Computed values

[WC] SrPdAg (space group P-6m2, hexagonal): density of states within about 0.2 eV of the Fermi level = 0.332 states/eV per atom, mean Fermi velocity = 8.185 10⁵ m/s
[r2SCAN meta-GGA] ZrIr2Pt (space group P4/mmm, tetragonal): density of states within about 0.2 eV of the Fermi level = 0.429 states/eV per atom, mean Fermi velocity = 6.258 10⁵ m/s, Drude plasma energy (mean over directions) = 5.585 eV, Drude plasma energy (in the basal plane) = 5.755 eV, Drude plasma energy (along c) = 5.228 eV, resistivity times mean free path, ρλ (mean over directions) = 11.04 10⁻¹⁶ Ω m²
[r2SCAN meta-GGA] NbRh2Hg (space group I4/mmm, tetragonal), -2% biaxial strain parallel to (001): density of states within about 0.2 eV of the Fermi level = 0.404 states/eV per atom, mean Fermi velocity = 6.091 10⁵ m/s, energy relative to the unstrained cell = 9.394 meV/atom, mean in-plane stress, positive in tension = -4.844 GPa
[DFT (PBEsol)] Sr2Hg2PAs (space group P-6m2, hexagonal): density of states within about 0.2 eV of the Fermi level = 0.450 states/eV per atom, elastic constant C11 = 48.15 GPa, elastic constant C12 = 88.90 GPa, elastic constant C13 = 23.57 GPa, elastic constant C33 = 49.82 GPa, elastic constant C44 = 25.18 GPa
[r²SCAN+rVV10] PbGe3 (space group R-3m, rhombohedral), cell parameters taken from SnGe3: density of states within about 0.2 eV of the Fermi level = 0.088 states/eV per atom
[TM] VPd2Au (space group P4/mmm, tetragonal), +0.75% uniaxial strain parallel to [100]: density of states within about 0.2 eV of the Fermi level = 0.867 states/eV per atom, mean Fermi velocity = 4.121 10⁵ m/s, energy relative to the unstrained cell = 0.772 meV/atom, uniaxial stress, positive in tension = 1.722 GPa
[DFT-LDA] Ti4C5 (space group I4/m, tetragonal): density of states within about 0.2 eV of the Fermi level = 0.379 states/eV per atom
[r2SCAN meta-GGA] RuCuSn (space group P4/nmm, tetragonal): density of states within about 0.2 eV of the Fermi level = 0.709 states/eV per atom
[HSE06 hybrid DFT] RhIn2 (space group Cmc21, orthorhombic), -1.5% uniaxial strain parallel to [001]: density of states within about 0.2 eV of the Fermi level = 0.281 states/eV per atom, energy relative to the unstrained cell = 1.089 meV/atom, uniaxial stress, positive in tension = -0.958 GPa
[DFT-LDA] Hf2AgIn (space group P4/mmm, tetragonal): density of states within about 0.2 eV of the Fermi level = 0.700 states/eV per atom, mean Fermi velocity = 4.127 10⁵ m/s
[HSEsol] Sc3ZnAl2 (space group P4/mmm, tetragonal): density of states within about 0.2 eV of the Fermi level = 0.392 states/eV per atom
[DFT-LDA] V2Ni (space group Fmmm, orthorhombic), +2% biaxial strain parallel to (010), zero out-of-plane strain: density of states within about 0.2 eV of the Fermi level = 1.064 states/eV per atom, mean Fermi velocity = 3.197 10⁵ m/s, energy relative to the unstrained cell = 14.96 meV/atom, mean in-plane stress, positive in tension = 9.625 GPa
[DFT (PBEsol)] In4AlNSb4 (space group R3m, rhombohedral): density of states within about 0.2 eV of the Fermi level = 0.198 states/eV per atom
[HSE06 hybrid DFT] Au2AgSn2 (space group P3m1, trigonal), cell parameters taken from Pd2AgSn2: density of states within about 0.2 eV of the Fermi level = 0.351 states/eV per atom
[GW (G0W0@PBEsol)] VP2 (vanadium diphosphide) (space group P6/mmm, hexagonal): density of states within about 0.2 eV of the Fermi level = 0.805 states/eV per atom, mean Fermi velocity = 4.736 10⁵ m/s
[PBEsol+SOC] ScTiAl6 (space group P4/mmm, tetragonal): density of states within about 0.2 eV of the Fermi level = 0.370 states/eV per atom
[optB86b-vdW] Ni6SiAs (space group P4/mmm, tetragonal) (remark: doubtful: the average over energy may be far from the value at the Fermi level itself, and can even change the other way): density of states within about 0.2 eV of the Fermi level = 0.624 states/eV per atom
[optB88-vdW] Hf2TaAu (space group P4/mmm, tetragonal): density of states within about 0.2 eV of the Fermi level = 0.873 states/eV per atom, mean Fermi velocity = 3.971 10⁵ m/s
[r²SCAN+D3(BJ)-ATM] WGa3 (space group Pmm2, orthorhombic): density of states within about 0.2 eV of the Fermi level = 0.332 states/eV per atom, mean Fermi velocity = 5.659 10⁵ m/s
[DFT (PBEsol)] Ti2NbRhAl4 (space group Pmmm): density of states within about 0.2 eV of the Fermi level = 0.684 states/eV per atom, shear modulus (Hill average) = 63.67 GPa, Young's modulus (Hill average) = 166.8 GPa, Poisson's ratio (Hill average) = 0.310, longitudinal speed of sound in a polycrystal = 6.521 km/s, transverse speed of sound in a polycrystal = 3.424 km/s
[MS-PBEl] VPd3Cu2 (space group P4/mmm): density of states within about 0.2 eV of the Fermi level = 0.732 states/eV per atom
[HSEsol] TaW2CN2 (space group Cm, monoclinic): density of states within about 0.2 eV of the Fermi level = 0.258 states/eV per atom
[DFT (PBEsol)] AgCuGa2 (space group I4/mmm): density of states within about 0.2 eV of the Fermi level = 0.329 states/eV per atom, mean Fermi velocity = 10.44 10⁵ m/s, elastic constant C11 = 131.6 GPa, elastic constant C12 = 90.80 GPa, elastic constant C13 = 82.04 GPa, elastic constant C33 = 142.1 GPa
[vdW-DF2] V4C3 (space group C2/m, monoclinic): density of states within about 0.2 eV of the Fermi level = 0.589 states/eV per atom
[HSE06 hybrid DFT] HfTiO (space group P3m1, trigonal), cell parameters taken from HfZrO: density of states within about 0.2 eV of the Fermi level = 0.249 states/eV per atom, mean Fermi velocity = 5.595 10⁵ m/s
[DFT-LDA] CaCdGe (space group P4/nmm, tetragonal): density of states within about 0.2 eV of the Fermi level = 0.233 states/eV per atom
[SCAN] SnTi3CGe3 (space group P3m1): density of states within about 0.2 eV of the Fermi level = 0.628 states/eV per atom
[HSE06 hybrid DFT] CoNi2Si6 (space group P-3m1, trigonal): density of states within about 0.2 eV of the Fermi level = 0.121 states/eV per atom
[DFT (PBEsol)] Rb2NaHgF6 (space group Fm-3m, cubic) (remark: doubtful: the average over energy may be far from the value at the Fermi level itself, and can even change the other way): density of states within about 0.2 eV of the Fermi level = 0.834 states/eV per atom
[r2SCAN meta-GGA] Ti6AuTe2 (space group P-62m, hexagonal) (remark: doubtful: the average over energy may be far from the value at the Fermi level itself, and can even change the other way): density of states within about 0.2 eV of the Fermi level = 0.627 states/eV per atom
[optB88-vdW] HfNb2CN2 (space group Immm), on the lattice of HfZr2CN2: density of states within about 0.2 eV of the Fermi level = 0.421 states/eV per atom
[DFT (PBEsol)] CrB3 (space group R-3m, rhombohedral), cell parameters taken from ReB3 (remark: doubtful: the average over energy may be far from the value at the Fermi level itself, and can even change the other way): density of states within about 0.2 eV of the Fermi level = 0.390 states/eV per atom